Simulation summary

Crystal; Symmetry; System; Method; Electronic density of states near the Fermi level (within about 0.4 eV) [states/eV per atom]
Pd3TaTeSe7; Pm; -1.2% uniaxial strain along [001]; DFT-LDA; 0.437